Computed values

We ran HSEsol on an ordered In₀.₅Ga₀.₅Sb(100) slab (space group No. 31) (thickness t = 11.1 Å) and found that its computed bandgap energy is 1.03 eV. When bulk In0.5Ga0.5Sb (alloy, F-43m) is measured, the band gap is 0.34 eV.
We ran rVV10 on a freestanding sheet of TaMoReSe₆ (space group No. 8) (3-layer-thick film) (remark: doubtful) and found that its ionization potential (IP) is 4.96 eV.
When the neutral Rb vacancy (VRb) in RbK₃Cu₂As₂ (space group No. 6) (32 atoms per supercell, pure elements as reference) is calculated with LDA (remark: doubtful: it includes the strain energy of another functional's geometry), the formation energy E_f is 1.63 eV.
When CsZnInCl₆ (space group No. 149) is calculated with LDA, the CBM effective mass is 0.61 m_e.
We ran WC on AuAl₈ (space group No. 139) and found that its average DOS within approximately ±0.2 eV of the Fermi level is 0.327 states/eV per atom.
We ran r²SCAN on a Fe₇Ir(100) slab (space group No. 139) (thickness t = 4.0 Å) and found that its work function φ is 4.74 eV.
When TiSiC₂ (space group No. 26) is calculated with SCAN, the CBM effective mass is 0.97 m_e.
When the (11-20) surface of BaHfAs2 (space group P63/mmc) (10.0 Å film) is calculated with PET-OMat-S (machine-learned potential), the E_surf is 0.69 J/m².
We ran HSE06+D3(BJ) on an In substitutional on Ta (InTa) in TaS₂ (space group No. 166) (x_In = 14.3%) (remark: doubtful: the cells may differ in a second way, such as a distortion that only some of them made, so their differences needn't come from the stated change) and found that its average DOS within approximately ±0.4 eV of the Fermi level is 0.239 states/eV per atom.
We ran r²SCAN on a Ru substitutional on Fe (RuFe) (site 1 of 4) in Fe₇Pt₆Pd (space group No. 123) (x_Ru = 14.3%) and found that its average DOS within approximately ±0.4 eV of the Fermi level is 0.697 states/eV per atom, its spin polarization P close to the Fermi level is -34.23 %, its net spin magnetic moment per cell is 21.57 Bohr magnetons and its largest on-site spin moment is 3.200 Bohr magnetons.
We ran HSE06 on a Se substitutional on Sb (SeSb) (site 1 of 2) in ordered AlAs₀.₅Sb₀.₅ (space group No. 25) (1 in every 12 substituted) and found that its computed largest energy gap near the Fermi level is 1.258 eV and its computed ε(lowest unoccupied) − ε(highest occupied) is 0.000 eV.
We ran SevenNet-0 (machine-learned potential) on RhSb₃Se₆S₂ (space group No. 12) (remark: doubtful: it includes the strain energy of another functional's geometry) and found that its energy of mixing ΔE_mix (reference states: RhSb₃S₈ and RhSb₃Se₈, both in space group R-3m) is 3.649 meV atom⁻¹.